Simulation summary

gas-phase dissociative ionization e⁻ + ZrMe3 → ZrMe2⁺ + CH3 + 2 e⁻
functional: ωB97M-V//ωB97X-D3(BJ)
remark: not checked against measurements
thermodynamic threshold energy at 0 K: 9.34 eV

gas-phase dissociative electron attachment e⁻ + GeMeCl2 → GeCl2 + CH3⁻
functional: B2GP-PLYP-D3(BJ)//ωB97X-D3(BJ)
remark: not checked against measurements
thermodynamic threshold energy at 0 K: 1.29 eV

gas-phase dissociative electron attachment e⁻ + Ge(O)Me2 → GeMe2⁻ + O
functional: ωB97M-V//ωB97X-D3(BJ)
remark: not checked against measurements
thermodynamic threshold energy at 0 K: 4.20 eV

gas-phase dissociative ionization e⁻ + SiF2(NHMe) → SiF2 + NHMe⁺ (rearranged) + 2 e⁻
functional: ωB97M-V//ωB97X-D3(BJ)
remark: not checked against measurements
thermodynamic threshold energy at 0 K: 8.04 eV

gas-phase ion-pair formation e⁻ + BMe2(O2CH) → BMe(O2CH)⁺ + CH3⁻ + e⁻
functional: CCSD(T)//ωB97X-D3(BJ)
remark: not checked against measurements
thermodynamic threshold energy at 0 K: 10.55 eV

gas-phase dissociative electron attachment e⁻ + SbH2(SMe) → SbH(SMe) + H⁻
functional: r2SCAN-D4//ωB97X-D3(BJ)
remark: not checked against measurements
thermodynamic threshold energy at 0 K: 1.88 eV

gas-phase dissociative electron attachment e⁻ + NEtMe2 → NMe2 + C2H5⁻, parent molecule: ethyldimethylamine
functional: r2SCAN-D4//ωB97X-D3(BJ)
remark: not checked against measurements
thermodynamic threshold energy at 0 K: 3.29 eV

the gas-phase dissociative ionization e⁻ + CCl3O → COCl2⁺ + Cl + 2 e⁻, parent molecule: trichloromethoxy radical
functional: r2SCAN-D4//ωB97X-D3(BJ)
remark: not checked against measurements
thermodynamic threshold energy at 0 K: 10.64 eV

dissociative ionization of gas-phase SeHBr by electron impact to give SeBr⁺ + H + 2e⁻
functional: B2GP-PLYP-D3(BJ)//ωB97X-D3(BJ)
remark: not checked against measurements
thermodynamic threshold energy at 0 K: 11.93 eV

O atom elimination from SiOFBr upon gas-phase electron capture to leave the SiFBr⁻ anion
functional: CCSD(T)//ωB97X-D3(BJ)
remark: not checked against measurements
thermodynamic threshold energy at 0 K: 4.49 eV

gas-phase ion-pair formation e⁻ + Cu(acac)(N2) → Cu(acac)⁻ + N2⁺ + e⁻, acac: acetylacetonato
functional: B2GP-PLYP-D3(BJ)//ωB97X-D3(BJ)
remark: not checked against measurements
thermodynamic threshold energy at 0 K: 16.14 eV

the gas-phase dissociative electron attachment e⁻ + RuO2F → RuO2 + F⁻
functional: B2GP-PLYP-D3(BJ)//ωB97X-D3(BJ)
remark: not checked against measurements
thermodynamic threshold energy at 0 K: 0.81 eV